F-43m AlAs(110) on Fd-3m Si(110) was studied in r²SCAN+rVV10 with dielectric-dependent hybrid r²SCAN band edges, where its VBM of AlAs relative to Si equals -0.71 eV.
Within r²SCAN+rVV10 with HSE06 band edges, a R$\bar{3}$m Ba$_{3}$As$_{2}$O$_{8}$ (01$\bar{1}$2)/I4mm BaSrTi$_{2}$O$_{6}$ (100) [perovskite (110)] heterostructure is found to have a VBM of Ba$_{3}$As$_{2}$O$_{8}$ relative to BaSrTi$_{2}$O$_{6}$ of 0.10 eV and a CBM of Ba$_{3}$As$_{2}$O$_{8}$ relative to BaSrTi$_{2}$O$_{6}$ of 3.07 eV.